Computed values

gaseous Ni(CO)3, name: tricarbonylnickel by r2SCAN-D4//ωB97X-D3(BJ) (remark: not checked against measurements; the double hybrid and the other functionals disagree) -> first vertical ionization energy 8.94 eV
symmetric Σ57 (871) tilt boundary about [-111] in bcc-Mo by r2SCAN (remark: not checked against measurements) -> work of separation of the interface 4.72 J m⁻²
amorphous HfO2 with 6.7 OH/nm², reaction APTES → Si(OEt)2(C3H8N)* + OEt* (with further changes of bonds; APTES = (3-aminopropyl)triethoxysilane), at a gas pressure of 10 Pa, in a 1.19 nm² simulation cell by transition-state theory on r2SCAN+rVV10 (remark: this method missed its lab check on sticking probabilities; a lower path may exist; one patch of a glass that a learned potential made) -> log10(ν / s⁻¹) of the reaction out of the adsorbed state at 250 °C 10.7, log10(k/s⁻¹) from the adsorbed state at 250 °C 2.9
Cu (space group Fm-3m), B-O pair (interstitial B and interstitial O), supercell of 108 sites, pair distance 3.86 Å, 1 shared host neighbour, B with 6 and O with 6 neighbouring Cu by RPBE on rescaled r2SCAN geometries (remark: not checked against measurements; the lone B has another site of nearly the same energy) -> binding energy (positive for attraction) 0.125 eV
LaNi2Ge2 (space group I4/mmm), r2SCAN structure by HSE06 + Boltzmann transport with a constant relaxation time (remark: the same calculation in r2SCAN missed its lab check on Hall coefficients for a constant mean free path) -> ordinary Hall coefficient R0 at 295 K in a weak field parallel to a (negative for electron-like carriers) 2.36 ×10⁻¹⁰ m³/C, low-field ordinary RH (295 K, H ∥ c) -1.40 ×10⁻¹⁰ m³/C, ordinary RH at 295 K (low-field limit, directional average, negative if electron-like) 1.11 ×10⁻¹⁰ m³/C
fluorinated monoclinic ZrO2(-111), with 18.0 F per nm², reaction ZrBr* + F* + SiBr4(g) → ZrBr2* + SiFBr3(g) at a top Zr atom (originally bonded to already come out onto the surface, 6.4 Å from its site, and has 6 F), in a rebuilt form of the surface, 1.33 nm² cell by ωB97M-V//r2SCAN+rVV10 (remark: not checked against measurements; a state may be metastable; the surface has many rebuilt forms, and lower ones may exist; the surface is metastable, as it has a lower form) -> reaction energy of ligand uptake -0.28 eV
the gas-phase dissociation SbO2F → SbO2 + F by CCSD(T)//ωB97X-D3(BJ) (remark: not checked against measurements) -> bond strength (BDE, 0 K) 3.91 eV
Al(CH3CH(CH2)CH3)3Cl* + RuCl(CO)3* → Al(CH3CH(CH2)CH3)2Cl* + Ru(CH3CH(CH2)CH3)Cl(CO)3* on the Al-terminated RuAl(100) surface by harmonic transition-state theory on optB88-vdW//rev-vdW-DF2 (remark: the same calculation in rev-vdW-DF2 missed its lab check on barriers; a much lower path may exist) -> log10 of the forward rate constant in s⁻¹ at 200 °C, per site at unit coverages -7.3, log10 of the forward rate constant in s⁻¹ at 300 °C, per site at unit coverages -3.8, log10 of the forward rate constant in s⁻¹ at 400 °C, per site at unit coverages -1.3, log10 of the backward rate constant in site⁻¹ s⁻¹ at 300 °C and unit coverages -0.7
charge-compensated W-doped polar orthorhombic HfO2 (Pca2_1) with W on 6.25% and vacancies on 3.12% of the cation sites, zero pressure, one Hf29W2O64 SQS by r2SCAN+rVV10 (remark: not checked against measurements) -> calculated band gap Eg (counting any defect levels) 2.8 eV
amorphous SiO2 with 4.1 OH per nm², C atom (in C3H9HfNO; bonded to 2 H, N and C) of the adsorbed product of the step (O)2Hf(NEtMe)2* + H2O → (O)2Hf(NEtMe)(OH)* + HNEtMe (earlier: Hf(NEtMe)4 binds at O-H and loses NEtMe as HNEtMe, then the grafted group loses NEtMe as HNEtMe to another O-H), coverage 0.69 per nm² by PBEsol ΔSCF on r2SCAN+rVV10 geometries (remark: its lab check passed, but had no case like this; one small patch, and a learned potential made the glass; the surface is metastable, as it has a lower form; the product may have lower forms) -> C 1s XPS binding energy referred to the vacuum level of the surface before adsorption and calibrated to a single measured peak 290.88 eV
Bi-substituted anatase TiO2 with 2 Bi on the Ti sublattice and 1 vacancy on the O sublattice per 16 f.u., most stable configuration found, fully relaxed cell by r2SCAN+rVV10 (remark: this method missed its lab check; the rutile cell can't hold a distortion that may lower it; the anatase cell is partly reconstructed; these methods wrongly put other TiO2 phases below rutile) -> ΔE vs. rutile -1.6 meV per formula unit
gas-phase dissociative electron attachment e⁻ + NiCl2(NMe3) → NiCl2⁻ + NMe3 by PBE0-D3(BJ)//ωB97X-D3(BJ) (remark: not checked against measurements) -> reaction threshold energy from thermochemistry at 0 K -1.47 eV
gaseous Hf(EtCp)(NMe2)2, name: bis(dimethylamido)(ethylcyclopentadienyl)hafnium by binary-encounter-Bethe (BEB) theory on Hartree-Fock orbitals with an ωB97M-V threshold (remark: not checked against measurements; Hartree-Fock's electronic state may differ from DFT's) -> total electron ionization cross section at 50 eV 34.5 Å², total electron ionization cross section at 70 eV 36.4 Å², total electron ionization cross section at 100 eV 35.3 Å², total electron ionization cross section at 200 eV 27.9 Å², total electron ionization cross section at 500 eV 16.3 Å², total electron ionization cross section at 1000 eV 9.88 Å²
elementary step CH2CHCH* + * → CHCHCH* + H* on tetragonal MoSi2(112) with Si termination by RPBE//rev-vdW-DF2 (remark: not checked against measurements) -> ΔEr (each adsorbed species calculated separately) 0.27 eV
α-Al2O3, V_{Al}, charge +3, spin 2, about C1 symmetry, nucleus: O with 1 O at 1.49 Å and 2 Al at 2.08 to 2.15 Å, 2.67 Å from the atom with the most spin by r2SCAN on HSE06 geometries (remark: a lower, rearranged state exists; the state is in doubt; the ground state is unsure) -> ¹⁷O nuclear quadrupole coupling e²Qq/h -20.0 MHz, spin-up minus spin-down electron count in the atom's Voronoi cell 0.126 electrons
ZrO2 with the monoclinic P21/c structure, Cd acceptors on 3.12% of the cation sublattice, O-site vacancies (1.56%) providing charge compensation, zero pressure, one Zr31CdO63 SQS by r2SCAN -> one third of the trace of the static dielectric tensor at fixed strain 19.9, lowest eigenvalue of the clamped static dielectric tensor 16.6, middle eigenvalue of the static dielectric tensor at fixed strain 21.0, largest principal static dielectric constant at fixed strain 22.2
gaseous InBr2I, name: dibromoiodoindium by ωB97X-D3(BJ) -> central atom–ligand distance d(In–Br) 2.424 angstrom, interatomic distance d(In-I) 2.584 angstrom, bromine–indium–bromine angle 118 deg, θ_Br-In-I 121 deg
diffusion of the Al self-interstitial along the coincidence interface of Al3Sc(111) with Ti(0001), CSL-type match of 1:4 surface cells, in-plane rotation 0°, Ti strain -1.6% and -1.6% by r2SCAN (remark: this method missed its lab check; an idealized interface; metastable, as the host can rebuild around the defect) -> migration barrier along [10-1] 0.12 eV, migration barrier along [-12-1] 0.12 eV, lowest-direction migration energy relative to bulk 0.05 eV, migration barrier in the easiest direction minus the bulk's, plus the segregation energy -0.71 eV
the gas-phase dissociative electron attachment e⁻ + MgI2 → MgI + I⁻ by r2SCAN-D4//ωB97X-D3(BJ) (remark: not checked against measurements) -> reaction threshold energy from thermochemistry at 0 K 0.34 eV
tetragonal SrTiO3, V_{O}, charge +2, on the O site with 2 Ti at 1.96 Å and 4 Sr at 2.76 Å, atom: Ti with 5 O at 1.78 to 1.94 Å, 2.1 Å from the defect by HSE06 ΔSCF on r2SCAN geometries (remark: such values missed their lab check, which had only other elements) -> Ti 2p BE shift vs. pristine crystal -0.32 eV
the gas-phase dissociative electron attachment e⁻ + TaCl3(NMe2) → TaCl3 + NMe2⁻ by PBE0-D3(BJ)//ωB97X-D3(BJ) (remark: not checked against measurements; a ground state's spin is unsure) -> reaction threshold energy from thermochemistry at 0 K 3.39 eV
bare W(110), reaction MoO2Cl2 → MoO2Cl2* (between the inhibitors) at a full inhibitor layer of pyridine (bound by pyridine → C5H4N* + ½ H2; 4.7 per nm²), 1.48 nm² cell by rev-vdW-DF2//r2SCAN+rVV10 (remark: not checked against measurements; the adsorbed precursor is ionized, so this holds only at about one per cell; the inhibitors move aside, over an unknown barrier; the top may be a constrained point on the way into the layer) -> activation barrier relative to the adsorbed state 0.57 eV
glassy InGaZnO4, In atom (bonded to 5 O and 1 H; to 5 O without the defect; 2.39 Å from the defect) at an O vacancy holding two H (charge +2; as one H on metal and a hydroxyl; the missing O was bonded to 1 In, 1 Ga and 1 Zn; nearest metals Ga at 1.8 Å, In at 2.4 Å, Zn at 2.5 Å, Zn at 3.0 Å and Ga at 3.6 Å) by r2SCAN (remark: such values missed their lab check, which had only other elements; a learned potential made the glass) -> ¹¹⁵In quadrupolar coupling constant C_Q -323 MHz, quadrupolar asymmetry parameter ηQ 0.72
CH3N(CH3)CH2C(CH3)O on the Si-terminated (111) surface of NiSi2 by detailed balance with unit sticking on rev-vdW-DF2 (remark: this method missed its lab check on binding energies) -> lg(k_des/s⁻¹) at T = 200 °C 1.4, lg(k_des/s⁻¹) at T = 300 °C 4.7, lg(k_des/s⁻¹) at T = 400 °C 7.0
gas-phase reaction ZrEt(OMe)3 → ZrH(OMe)3 + C2H4 by r2SCAN-D4//PBE0-D3(BJ) (remark: not checked against measurements) -> ΔH_298K for the reaction 124.8 kJ/mol
the gas-phase dissociative electron attachment e⁻ + SiH(NH2) → SiH + NH2⁻ by PBE0-D3(BJ)//ωB97X-D3(BJ) (remark: not checked against measurements) -> reaction threshold energy from thermochemistry at 0 K 3.86 eV
SiHN(C(CH3)(NCH3))(CH3) on CoSi2(111) with Si termination by RPBE//rev-vdW-DF2 (remark: the same calculation in rev-vdW-DF2 missed its lab check) -> energy of formation from CH4(g), NH3(g), SiH4(g) and H2(g) 4.56 eV
F_S–V_S complex with both defects in the same S plane of free-standing monolayer 2H-MoS2 by rev-vdW-DF2 (remark: not checked against measurements) -> neutral formation energy with elemental references F2 gas and α-sulfur 2.14 eV
gaseous Mo(NH3), name: amminemolybdenum by binary-encounter-Bethe (BEB) theory on Hartree-Fock orbitals with an ωB97M-V threshold (remark: not checked against measurements; Hartree-Fock's electronic state may differ from DFT's; a ground state's spin is unsure) -> electron-impact ionization rate constant (Maxwellian EEDF, Te = 2 eV) 3.2e-15 m³/s, electron-impact ionization rate constant (Maxwellian EEDF, Te = 3 eV) 1.2e-14 m³/s, electron-impact ionization rate constant (Maxwellian EEDF, Te = 5 eV) 3.8e-14 m³/s, electron-impact ionization rate constant (Maxwellian EEDF, Te = 10 eV) 1.2e-13 m³/s
oxygen-deficient Y-doped rutile TiO2 (2 Ti-site Y and 1 O vacancy in 8 f.u.), RuO2-clamped (110) epitaxial film, most stable arrangement identified, space group Cm by PBEsol (remark: not checked against measurements; the rutile cell is partly reconstructed; for one orientation of the dopants) -> wavenumber of the lowest-lying optic mode at the Brillouin-zone centre (23-atom cell, no LO–TO splitting) 80 cm^-1, Gamma-point frequency of the top optical branch (23-atom cell, nonanalytic term omitted) 848 cm^-1
(CH3)3CNH2 adsorbed on Rh(111) precovered with 7.9 NH per nm², 1.01 nm² cell by rev-vdW-DF2 (remark: this method missed its lab check on clean surfaces; it binds differently on the clean surface) -> shift in adsorption energy vs. the clean surface (positive if weaker) 0.88 eV
gas-phase dissociative electron attachment e⁻ + SiPh(OMe) → SiPh + OCH3⁻ by CCSD(T)//ωB97X-D3(BJ) (remark: not checked against measurements) -> reaction threshold energy from thermochemistry at 0 K 3.19 eV